Compound; Symmetry; System; Theory; Remark; Result
Lu2O2Te; P-3m1; +1% biaxial strain in the (10-10) plane, other dimensions held; DFT-r2SCAN; -; "energy relative to the unstrained structure 2.969 meV atom⁻¹; half-trace of the in-plane stress tensor (compression negative) 2.599 GPa"
Sc4BiSb3Te4; No. 107; -; HISS; -; DOS within ~0.4 eV of E_F 0.344 states/eV per atom
Cu2MnSnSSe3; No. 8; -; DFT-PBEsol; without LO-TO splitting; top zone-centre optical mode 308 cm^-1
NbCo2Cu; No. 225; -; DFT-HSE06; -; computed E_gap 0.00 eV